DFT results

## Ru(hfac)2(CO)2 adsorbed on Ru(0001) precovered with 12.6 Si per nm², 1.59 nm² cell, hfac: hexafluoroacetylacetonate
rev-vdW-DF2 results
remark: an adsorbed state may be short-lived; the layer has a lower arrangement that the search missed; the search may have missed a lower arrangement of the layer
adsorbate net charge from Bader charge analysis: -2.30 e
work-function difference between the surface with and without the adsorbate: 0.71 eV
largest harmonic frequency of the adsorbed species: 3147 cm⁻¹

## CH₂CHCCH₂ on O/Mo(110) at an O precoverage of 8.0 atoms/nm², in-plane cell area 1.12 nm²
rev-vdW-DF2 results
remark: the layer rearranges into a higher form than its reference, and a lower one may exist
adsorbate net charge from Bader charge analysis: -1.05 e
work-function difference between the surface with and without the adsorbate: -0.29 eV
largest harmonic frequency of the adsorbed species: 3066 cm⁻¹

## IrCp(CO)2 adsorbed on Ir(111) precovered with 5.6 NH per nm², in-plane cell area 1.61 nm²
rev-vdW-DF2 results
remark: the layer rearranges into a lower form than its reference; the layer has a lower arrangement that the search missed; the search may have missed a lower arrangement of the layer
adsorbate net charge from Bader charge analysis: -0.32 e
work-function difference between the surface with and without the adsorbate: -0.02 eV
largest harmonic frequency of the adsorbed species: 3164 cm⁻¹